Computed values

## Y6AgGa5 [No. 65]
r2SCAN results
ε2^inter(3 eV): 14
ε2^inter(5 eV): 5.6

## Lu6Zn23 [Fm-3m]
r2SCAN results
ε2^inter(3 eV): 17
ε2^inter(5 eV): 5.7

## Y6AuTe5 [No. 12]
r2SCAN+rVV10 results
ε2^inter(3 eV): 5.3
ε2^inter(5 eV): 8.8

## Zr2NiSiP [No. 194]
r2SCAN results
ε2^inter(3 eV): 17
ε2^inter(5 eV): 9.9

## Pd5Al2Ge [No. 55]
r2SCAN results
ε2^inter(3 eV): 9.2
ε2^inter(5 eV): 6.8

## HfCrGe [I4/mmm]
r2SCAN results
ε2^inter(3 eV): 13
ε2^inter(5 eV): 8.6

## Zr4CoAu [No. 124]
r2SCAN results
ε2^inter(0.5 eV): 138
ε2^inter(0.75 eV): 78
ε2^inter(1 eV): 52
ε2^inter(1.25 eV): 42
ε2^inter(1.5 eV): 30
ε2^inter(2 eV): 17

## ZrRhIrPt [No. 47]
r2SCAN results
ε2^inter(3 eV): 27
ε2^inter(5 eV): 11

## Pd4CuAl3 [No. 123]
r2SCAN results
ε2^inter(3 eV): 5.8
ε2^inter(5 eV): 5.0

## Au6AlGe [No. 139]
r2SCAN results
ε2^inter(3 eV): 13
ε2^inter(5 eV): 5.6

## Sr4P3 [No. 220]
r2SCAN+rVV10 results
ε2^inter(0.5 eV): 22
ε2^inter(0.75 eV): 10
ε2^inter(1 eV): 7.0
ε2^inter(1.25 eV): 2.8
ε2^inter(1.5 eV): 0.66
ε2^inter(2 eV): 0.23

## La2Ni3Si2 [No. 14]
r2SCAN results
ε2^inter(0.5 eV): 64
ε2^inter(0.75 eV): 51
ε2^inter(1 eV): 42
ε2^inter(1.25 eV): 30
ε2^inter(1.5 eV): 22
ε2^inter(2 eV): 19

## Ru2RhPt6 [C2/m]
r2SCAN results
ε2^inter(0.5 eV): 233
ε2^inter(0.75 eV): 141
ε2^inter(1 eV): 89
ε2^inter(1.25 eV): 58
ε2^inter(1.5 eV): 41
ε2^inter(2 eV): 25

## LaAsTe [No. 129]
r2SCAN+rVV10 results
ε2^inter(0.5 eV): 28
ε2^inter(0.75 eV): 25
ε2^inter(1 eV): 10
ε2^inter(1.25 eV): 6.2
ε2^inter(1.5 eV): 4.5
ε2^inter(2 eV): 3.8

## Mg14NiBi [No. 187]
r2SCAN results
ε2^inter(0.5 eV): 117
ε2^inter(0.75 eV): 89
ε2^inter(1 eV): 65
ε2^inter(1.25 eV): 52
ε2^inter(1.5 eV): 43
ε2^inter(2 eV): 23

## LiYCu2As2 [No. 164]
r2SCAN results
ε2^inter(0.5 eV): 0.81
ε2^inter(0.75 eV): 6.0
ε2^inter(1 eV): 13
ε2^inter(1.25 eV): 18
ε2^inter(1.5 eV): 19
ε2^inter(2 eV): 16

## Mg3Ag4Al4 [No. 71]
r2SCAN results
ε2^inter(0.5 eV): 66
ε2^inter(0.75 eV): 50
ε2^inter(1 eV): 62
ε2^inter(1.25 eV): 54
ε2^inter(1.5 eV): 34
ε2^inter(2 eV): 18

## ordered Hf0.5Zr0.5Ag2 [No. 123]
r2SCAN results
ε2^inter(0.5 eV): 22
ε2^inter(0.75 eV): 32
ε2^inter(1 eV): 34
ε2^inter(1.25 eV): 24
ε2^inter(1.5 eV): 24
ε2^inter(2 eV): 23

## AgIn [No. 12]
r2SCAN results
ε2^inter(0.5 eV): 41
ε2^inter(0.75 eV): 41
ε2^inter(1 eV): 40
ε2^inter(1.25 eV): 36
ε2^inter(1.5 eV): 35
ε2^inter(2 eV): 19

## Mg7Ag [No. 225]
r2SCAN results
ε2^inter(3 eV): 2.3
ε2^inter(5 eV): 0.66

## Mg3Ag4Al2 [C2/m]
r2SCAN results
ε2^inter(0.5 eV): 90
ε2^inter(0.75 eV): 56
ε2^inter(1 eV): 41
ε2^inter(1.25 eV): 36
ε2^inter(1.5 eV): 27
ε2^inter(2 eV): 21

## SrRh6GeAs3 [No. 187]
r2SCAN results
ε2^inter(3 eV): 14
ε2^inter(5 eV): 7.2

## Sc4HfZn5 [P4/mmm]
r2SCAN results
ε2^inter(3 eV): 13
ε2^inter(5 eV): 6.4

## Sc2ZrO [No. 65]
r2SCAN results
ε2^inter(3 eV): 11
ε2^inter(5 eV): 5.8